Calculated properties

Crystal  Symmetry  System  Theory  Remark  Result
CuSi  No. 71  pressurized to 5 GPa  r²SCAN+rVV10  -  density of states within about 0.2 eV of the Fermi level 0.234 states/eV per atom; mean Fermi velocity 8.496 10⁵ m/s
rock-salt TaC  Fm-3m  +3% uniaxial strain along [111]  LDA  -  density of states within about 0.2 eV of the Fermi level 0.311 states/eV per atom; mean Fermi velocity 9.441 10⁵ m/s; uniaxial stress, positive in tension 13.62 GPa
Ca2CuSi  No. 38  -  HSE06  -  density of states within about 0.2 eV of the Fermi level 0.408 states/eV per atom; mean Fermi velocity 4.882 10⁵ m/s
NbNi2  No. 191  -  AM05  -  density of states within about 0.2 eV of the Fermi level 1.403 states/eV per atom; mean Fermi velocity 3.110 10⁵ m/s
BaLaNi2As2  No. 164  -  mBEEF  -  density of states within about 0.2 eV of the Fermi level 0.365 states/eV per atom
Ag7Sn  Fm-3m  +0.5% biaxial strain in the (111) plane  HSE06  -  density of states within about 0.2 eV of the Fermi level 0.258 states/eV per atom; energy relative to the unstrained cell 0.404 meV/atom; mean in-plane stress, positive in tension 0.694 GPa
Sc2Ru2Al  No. 71  +1.6% biaxial strain in (001), no Poisson relaxation  OFR2  -  density of states within about 0.2 eV of the Fermi level 0.659 states/eV per atom
CuRh2Al4  No. 65  -  r²SCAN  -  density of states within about 0.2 eV of the Fermi level 0.348 states/eV per atom
elemental barium  No. 63  -  MS1  -  density of states within about 0.2 eV of the Fermi level 1.261 states/eV per atom; mean Fermi velocity 2.913 10⁵ m/s
hafnium indium carbide MAX phase  -  pressurized to 16 GPa  LDA  -  density of states within about 0.2 eV of the Fermi level 0.242 states/eV per atom
HfZrWC2  R3m  -  r²SCAN  -  density of states within about 0.2 eV of the Fermi level 0.281 states/eV per atom
CaCrMnP2  No. 119  (100) in-plane biaxial strain of -3%  BLYP  -  density of states within about 0.2 eV of the Fermi level 0.567 states/eV per atom; spin polarisation near the Fermi level 2.93 %; largest spin moment on one atom 1.575 μB
Ge2Si2C  No. 160  (0001) in-plane biaxial strain of -1.2%  SCAN  -  density of states within about 0.2 eV of the Fermi level 0.122 states/eV per atom
AgIr7  No. 123  (110) in-plane biaxial strain of -1.5%  r²SCAN  -  density of states within about 0.2 eV of the Fermi level 0.831 states/eV per atom; energy relative to the unstrained cell 10.98 meV/atom; mean in-plane stress, positive in tension -8.379 GPa
Au3In  I4/mmm  -  SOGGA  -  density of states within about 0.2 eV of the Fermi level 0.301 states/eV per atom
Zr2P2O  C2/m  -  r²SCAN  -  density of states within about 0.2 eV of the Fermi level 0.146 states/eV per atom
PdSnF6  No. 148  (0001) in-plane biaxial strain of +0.75%  vdW-DF-cx  -  density of states within about 0.2 eV of the Fermi level 0.853 states/eV per atom
IrPt4  No. 87  ε_[110] = +2%, uniaxial  vdW-DF-cx  -  density of states within about 0.2 eV of the Fermi level 1.565 states/eV per atom; energy relative to the unstrained cell 3.735 meV/atom; uniaxial stress, positive in tension 3.687 GPa
VRhCoZn  No. 119  pressurized to 20 GPa  r²SCAN+rVV10  -  density of states within about 0.2 eV of the Fermi level 0.435 states/eV per atom; mean Fermi velocity 4.221 10⁵ m/s
B3AlP3As  No. 38  pressurized to 4.5 GPa  rSCAN  -  density of states within about 0.2 eV of the Fermi level 0.021 states/eV per atom
Si3C2  No. 8  (001) in-plane biaxial strain of -1.6%  PBEsol  -  density of states within about 0.2 eV of the Fermi level 0.141 states/eV per atom; energy relative to the unstrained cell 5.121 meV/atom; mean in-plane stress, positive in tension -4.499 GPa
SrCd2SnSi  I4mm  -  HSE06  doubtful  density of states within about 0.2 eV of the Fermi level 0.190 states/eV per atom
CaYSbS  No. 160  -  rSCAN  -  density of states within about 0.2 eV of the Fermi level 0.044 states/eV per atom
YPt5Te  No. 123  -  r²SCAN+SOC  -  density of states within about 0.2 eV of the Fermi level 0.444 states/eV per atom